Calculated properties

surface reaction RuCl2(CO)3(ads) + BH2(ads) → RuCl(CO)3(ads) + BH2Cl(ads) on Ru(0001)
functional: harmonic transition-state theory on RPBE//rev-vdW-DF2
remark: only an estimate, as no saddle converged
common logarithm of the rate constant of the forward reaction in s⁻¹ per site, at 200 °C and unit coverages: 5.8
common logarithm of the rate constant of the forward reaction in s⁻¹ per site, at 300 °C and unit coverages: 6.9
common logarithm of the rate constant of the forward reaction in s⁻¹ per site, at 400 °C and unit coverages: 7.7
common logarithm of the rate constant of the back reaction in s⁻¹ per site, at 300 °C and unit coverages: 5.7

the reaction cod* + O* → cyclo[CH2CH2CHCHCH2CHCHCH]* + OH* on Rh(211), cod: 1,5-cyclooctadiene
functional: harmonic transition-state theory on r²SCAN+rVV10//rev-vdW-DF2
remark: the same calculation in rev-vdW-DF2 missed its lab check on barriers; the slab's lower magnetic state isn't used
common logarithm of the rate constant of the forward reaction in s⁻¹ per site, at 200 °C and unit coverages: -1.6
common logarithm of the rate constant of the forward reaction in s⁻¹ per site, at 300 °C and unit coverages: 0.9
common logarithm of the rate constant of the forward reaction in s⁻¹ per site, at 400 °C and unit coverages: 2.7
common logarithm of the rate constant of the back reaction in s⁻¹ per site, at 300 °C and unit coverages: -4.6

elementary step MoOCl2* + * → MoOCl* + Cl* on Mo(111)
functional: harmonic transition-state theory on optB88-vdW//rev-vdW-DF2
remark: the same calculation in rev-vdW-DF2 missed its lab check on barriers
log10 k_fwd (s⁻¹) at 200 °C: 9.8
log10 k_fwd (s⁻¹) at 300 °C: 10.3
log10 k_fwd (s⁻¹) at 400 °C: 10.7
common logarithm of the rate constant of the back reaction in s⁻¹ per site, at 300 °C and unit coverages: 8.3

dissociation of adsorbed SiH3Cl into adsorbed SiH3 and Cl on O-covered, Si-terminated tetragonal MoSi2(112) (12.1 O nm⁻²), lateral cell area: 1.24 nm²
functional: harmonic transition-state theory on optB88-vdW//rev-vdW-DF2
remark: the same calculation in rev-vdW-DF2 missed its lab check on clean surfaces' barriers; the surface itself rearranges; the layer has a lower arrangement that the search missed; may include a further rebuilding of the surface
log10 k_fwd (s⁻¹) at 200 °C: -0.5
log10 k_fwd (s⁻¹) at 300 °C: 1.8
log10 k_fwd (s⁻¹) at 400 °C: 3.4
common logarithm of the rate constant of the back reaction in s⁻¹ per site, at 300 °C and unit coverages: 4.1

CH3N(CH)CH3* + O* → CH3N(C)CH3* + OH* on W(110)
functional: harmonic transition-state theory on rev-vdW-DF2
remark: this method missed its lab check on barriers
common logarithm of the rate constant of the forward reaction in s⁻¹ per site, at 200 °C and unit coverages: 1.6
common logarithm of the rate constant of the forward reaction in s⁻¹ per site, at 300 °C and unit coverages: 3.6
common logarithm of the rate constant of the forward reaction in s⁻¹ per site, at 400 °C and unit coverages: 5.1
common logarithm of the rate constant of the back reaction in s⁻¹ per site, at 300 °C and unit coverages: 9.5

the reaction SiF* → F* + Si* on Ir(111)
functional: harmonic transition-state theory on optB88-vdW//rev-vdW-DF2
remark: the same calculation in rev-vdW-DF2 missed its lab check on barriers
log10 k_fwd (s⁻¹) at 200 °C: -8.2
log10 k_fwd (s⁻¹) at 300 °C: -4.5
log10 k_fwd (s⁻¹) at 400 °C: -1.9
common logarithm of the rate constant of the back reaction in s⁻¹ per site, at 300 °C and unit coverages: 12.1

the reaction Al(N(CH3)2)(acac)* → Al(N(CH3)2)* + acac* on Al/Rh-terminated RhAl(110), acac: acetylacetonate
functional: harmonic transition-state theory on optB88-vdW//rev-vdW-DF2
remark: the same calculation in rev-vdW-DF2 missed its lab check on barriers; DFT didn't follow the whole path
log10 k_fwd (s⁻¹) at 200 °C: -1.8
log10 k_fwd (s⁻¹) at 300 °C: 1.1
log10 k_fwd (s⁻¹) at 400 °C: 3.1
common logarithm of the rate constant of the back reaction in s⁻¹ per site, at 300 °C and unit coverages: 12.6

surface reaction MoH2(ads) + H(ads) → MoH(ads) + H2(ads) on Mo/N-terminated β-Mo2N(001)
functional: harmonic transition-state theory on rev-vdW-DF2
remark: this method missed its lab check on barriers
common logarithm of the rate constant of the forward reaction in s⁻¹ per site, at 200 °C and unit coverages: 3.1
common logarithm of the rate constant of the forward reaction in s⁻¹ per site, at 300 °C and unit coverages: 5.0
common logarithm of the rate constant of the forward reaction in s⁻¹ per site, at 400 °C and unit coverages: 6.2
common logarithm of the rate constant of the back reaction in s⁻¹ per site, at 300 °C and unit coverages: 12.8